Q: What does SevenNet-l3i5+D3(BJ) (machine-learned potential) give for SrVF6 in R-3m (+2% biaxial strain in the (11-20) plane, other dimensions held)?
A: The energy relative to the unstrained cell is 4.097 meV/atom and the mean in-plane stress, positive in tension is 2.301 GPa.

Q: What does HSE06+D3(BJ) give for 1T-TiS2 in P-3m1 (+2.25% shear strain between [11-20] and [1-100])?
A: The energy relative to the unstrained cell is 2.027 meV/atom and the shear stress is 1.606 GPa.

Q: What does DFT (PBEsol) give for monoclinic NiPtAg2O4 in #10 (+1.5% uniaxial strain along [010])?
A: The energy relative to the unstrained cell is 1.701 meV/atom and the uniaxial stress, positive in tension is 2.831 GPa.

Task: estimate the r²SCAN+D3(BJ)-ATM result for YGaAl2N4 in Pmm2 (+3.6% uniaxial strain along [010]).
Answer: energy relative to the unstrained cell 5.598 meV/atom and uniaxial stress, positive in tension 3.824 GPa

Q: What does r2SCAN meta-GGA give for cubic Be3HgTe4 in #215 (+3% biaxial strain in the (110) plane, other dimensions held)?
A: The energy relative to the unstrained cell is 17.50 meV/atom and the mean in-plane stress, positive in tension is 3.419 GPa.

Task: estimate the mBEEF result for trigonal Mg2CdO3 in #164 (-0.8% biaxial strain in the (10-10) plane).
Answer: energy relative to the unstrained cell 1.517 meV/atom and mean in-plane stress, positive in tension -2.691 GPa

Task: estimate the DFT (PBEsol) result for trigonal BeCd2Te3 in #156 (-1.2% biaxial strain in the (0001) plane).
Answer: energy relative to the unstrained cell 2.055 meV/atom and mean in-plane stress, positive in tension -0.927 GPa

Task: estimate the DFT (PBEsol) result for trigonal SrCoO6Br in #149 (+0.5% uniaxial strain along [0001]).
Answer: energy relative to the unstrained cell 0.120 meV/atom and uniaxial stress, positive in tension 0.622 GPa

Task: estimate the AM05 result for monoclinic KAgO2 in #15 (+1.5% biaxial strain in the (001) plane).
Answer: energy relative to the unstrained cell 1.265 meV/atom and mean in-plane stress, positive in tension 0.647 GPa

Q: What does SG4 give for zincblende mercury telluride (-1% uniaxial strain along [111])?
A: The energy relative to the unstrained cell is 0.521 meV/atom and the uniaxial stress, positive in tension is -0.496 GPa.

Q: What does DFT (PBEsol) give for monoclinic ordered Cd0.5Hg0.5Se0.5Te0.5 in #6 (+1.6% uniaxial strain along [001])?
A: The energy relative to the unstrained cell is 0.958 meV/atom and the uniaxial stress, positive in tension is 0.632 GPa.

Task: estimate the r²SCAN+SOC result for MgHgSe2 in P-4m2 (+1.2% biaxial strain in the (001) plane).
Answer: energy relative to the unstrained cell 1.028 meV/atom and mean in-plane stress, positive in tension 0.502 GPa

Q: What does PET-MAD-S 1.6 (machine-learned potential) give for MgGa2SiN4 in I-42m (-3% biaxial strain in the (001) plane)?
A: The energy relative to the unstrained cell is 16.05 meV/atom and the mean in-plane stress, positive in tension is -8.143 GPa.

Q: What does r2SCAN meta-GGA give for tetragonal potassium azide (-1% uniaxial strain along [100])?
A: The energy relative to the unstrained cell is 0.214 meV/atom and the uniaxial stress, positive in tension is -0.420 GPa.

Task: estimate the r2SCAN meta-GGA result for 3R-LaCuO2 (+3% uniaxial strain along [11-20], other dimensions held).
Answer: energy relative to the unstrained cell 7.865 meV/atom and uniaxial stress, positive in tension 4.519 GPa

Task: estimate the r2SCAN meta-GGA result for triclinic MgBeSn2P2As2 in #1 (+1% biaxial strain in the (001) plane).
Answer: energy relative to the unstrained cell 1.419 meV/atom and mean in-plane stress, positive in tension 0.952 GPa